{"compound": "In₂BiTe₄", "space_group": "#87", "method": "r2SCAN+rVV10", "magnetic moment [μB/atom]": 0.00}
{"compound": "O1-NiO₂", "space_group": "#164", "method": "r2SCAN+rVV10", "magnetic moment [μB/atom]": 0.00}
{"compound": "Co₆B", "space_group": "#63", "method": "r²SCAN", "remark": "the magnetic order is undecided", "magnetic moment [μB/atom]": 1.42}
{"compound": "Y2Cu3O6", "space_group": "P6/mmm", "method": "r2SCAN+U", "magnetic moment [μB/atom]": 0.00}
{"compound": "RhW₃P₂", "space_group": "#131", "method": "r2SCAN+rVV10", "magnetic moment [μB/atom]": 0.00}
{"compound": "MoMg₃N₄", "space_group": "#31", "method": "r²SCAN", "magnetic moment [μB/atom]": 0.00}
{"compound": "Cu2GeO5", "space_group": "P1", "method": "r²SCAN", "magnetic moment [μB/atom]": 0.00}
{"compound": "CoYSr₂O₅", "space_group": "#14", "method": "r2SCAN+U", "magnetic moment [μB/atom]": 0.00}
{"compound": "Ga₂ZnFe₆", "space_group": "#69", "method": "r²SCAN", "magnetic moment [μB/atom]": 1.66}
{"compound": "Ca2Al5F19", "space_group": "C2/m", "method": "r²SCAN", "magnetic moment [μB/atom]": 0.00}
{"compound": "MnAg₂Se₃S", "space_group": "#1", "method": "r2SCAN+rVV10", "magnetic moment [μB/atom]": 0.06}
{"compound": "CoInO3", "space_group": "Cmcm", "method": "r²SCAN", "remark": "the magnetic order is undecided", "magnetic moment [μB/atom]": 0.00}
{"compound": "TiVO₇N", "space_group": "#11", "method": "r2SCAN+rVV10", "magnetic moment [μB/atom]": 0.00}
{"compound": "IrLi₂TeSe₅", "space_group": "#65", "method": "r²SCAN", "magnetic moment [μB/atom]": 0.00}
{"compound": "Nb₂TiS₄", "space_group": "#58", "method": "GGA-PBEsol", "magnetic moment [μB/atom]": 0.00}
{"compound": "V₂Ta₄Sr₇O₂₁", "space_group": "#155", "method": "r²SCAN", "remark": "the magnetic order is undecided", "magnetic moment [μB/atom]": 0.06}
{"compound": "TbZrVO6", "space_group": "C2", "method": "r²SCAN", "remark": "4f moments left out", "magnetic moment [μB/atom]": 0.00}
{"compound": "Pd₃NdH₄", "space_group": "#225", "method": "r2SCAN+rVV10", "remark": "4f moments left out", "magnetic moment [μB/atom]": 0.00}
{"compound": "Sn₂Cu₂O₅", "space_group": "#1", "method": "r2SCAN+rVV10", "magnetic moment [μB/atom]": 0.00}
{"compound": "ScCoO₃", "space_group": "#62", "method": "r²SCAN", "magnetic moment [μB/atom]": 0.00}
{"compound": "Cu₅Zr₃", "space_group": "#1", "method": "r²SCAN", "remark": "the magnetic order is undecided", "magnetic moment [μB/atom]": 0.06}
{"compound": "WNF", "space_group": "#143", "method": "r²SCAN", "magnetic moment [μB/atom]": 0.00}
{"compound": "BeCd₄O₅", "space_group": "#14", "method": "r²SCAN", "magnetic moment [μB/atom]": 0.00}
{"compound": "Ga₂Co", "space_group": "#123", "method": "DFT-LDA", "magnetic moment [μB/atom]": 0.00}
{"compound": "AuCu₂Ge", "space_group": "#123", "method": "r²SCAN", "magnetic moment [μB/atom]": 0.00}
{"compound": "MnV₃Hf₂H₂", "space_group": "#12", "method": "r²SCAN", "magnetic moment [μB/atom]": 0.01}
{"compound": "RuMnNdSrO₆", "space_group": "#4", "method": "r2SCAN+U", "remark": "4f moments left out", "magnetic moment [μB/atom]": 0.20}
{"compound": "Sr3WCr2MnCu2", "space_group": "P-3m1", "method": "r²SCAN", "magnetic moment [μB/atom]": 0.00}
{"compound": "RaBiO3", "space_group": "R-3", "method": "LAK", "magnetic moment [μB/atom]": 0.00}
{"compound": "Ni6Pt5", "space_group": "P1", "method": "r²SCAN", "magnetic moment [μB/atom]": 0.63}
{"compound": "Sn₆Ge", "space_group": "#2", "method": "r²SCAN", "magnetic moment [μB/atom]": 0.00}
{"compound": "Ca2C2Te", "space_group": "R-3m", "method": "r²SCAN", "magnetic moment [μB/atom]": 0.00}